Simulation summary

Within r²SCAN+SOC, Lu substituting for Sc in Sc2RuNi (Fm-3m) (1 in 16) is found to have a substitution energy of 0.27 eV. Within DFT (r2SCAN), ScIn<sub>2</sub>AlN<sub>4</sub> (I-4) (remark: doubtful) is found to have a hole mass (harmonic mean over directions) of 3.770 m_e.